Computed values

tetragonal Ti4FeIr (space group P4/mmm)
functional: DFT-r2SCAN
number of electrons per f.u. not assigned to any atom: 0.14